Calculated properties

Task: estimate the r2SCAN+rVV10 shifted to the HSE06 gap result for RbNa3Au2Sb2 (space group Pm, #6).
Answer: direct optical absorption coefficient α at λ = 589 nm 19 per μm

Task: estimate the r2SCAN+rVV10 shifted to the HSE06 gap result for Os2NBr8 (space group C2/m, #12).
Answer: direct optical absorption coefficient α at λ = 589 nm 27 per μm

Task: estimate the r2SCAN+U shifted to the HSE06 gap result for Ba3Mn2TaO9 (space group C2/m, #12).
Answer: direct optical absorption coefficient α at λ = 589 nm 27 per μm

Q: What does r2SCAN+rVV10 shifted to the HSE06 gap give for CH5SeSBr3 (space group P1, #1)?
A: The direct optical absorption coefficient α at λ = 589 nm is 8.8 per μm.

Q: What does r2SCAN+rVV10 shifted to the HSE06 gap give for C7H5FeNO5 (space group P2_1/c, #14)?
A: The direct optical absorption coefficient α at λ = 589 nm is 9.3 per μm.

Task: estimate the r2SCAN shifted to the HSE06 gap result for Ag3F4 (space group I-42d, #122).
Answer: direct optical absorption coefficient α at λ = 589 nm 52 per μm

Q: What does r2SCAN shifted to the HSE06 gap give for AgTeO4 (space group C2/c, #15)?
A: The direct optical absorption coefficient α at λ = 589 nm is 57 per μm.

Q: What does r2SCAN+rVV10 shifted to the HSE06 gap give for AgCuBrCl2 (space group P-1, #2)?
A: The direct optical absorption coefficient α at λ = 589 nm is 7.7 per μm.

Task: estimate the r2SCAN+rVV10 shifted to the HSE06 gap result for BaMg2Bi2 (space group I4/mmm, #139).
Answer: direct optical absorption coefficient α at λ = 589 nm 26 per μm

Q: What does r2SCAN+rVV10 shifted to the HSE06 gap give for C32H36Br2N4 (space group P-1, #2)?
A: The direct optical absorption coefficient α at λ = 589 nm is 41 per μm.

Task: estimate the r2SCAN+U+rVV10 shifted to the HSE06 gap result for AgCo2F12 (space group P-1, #2).
Answer: direct optical absorption coefficient α at λ = 589 nm 33 per μm

Task: estimate the r2SCAN+rVV10 shifted to the HSE06 gap result for CsIBr6 (space group C2/m, #12).
Answer: direct optical absorption coefficient α at λ = 589 nm 30 per μm

Q: What does r2SCAN shifted to the HSE06 gap give for SrGeIrO6 (space group P-31c)?
A: The direct optical absorption coefficient α at λ = 589 nm is 7.5 per μm.

Task: estimate the r2SCAN+U shifted to the HSE06 gap result for AlV3O6 (space group C2, #5).
Answer: direct optical absorption coefficient α at λ = 589 nm 7.8 per μm

Task: estimate the r2SCAN+rVV10 shifted to the HSE06 gap result for Pd2SeBr2 (space group I41/amd).
Answer: direct optical absorption coefficient α at λ = 589 nm 1.7 per μm

Task: estimate the r2SCAN shifted to the HSE06 gap result for K2PtC2 (space group P-3m1, #164).
Answer: direct optical absorption coefficient α at λ = 589 nm 23 per μm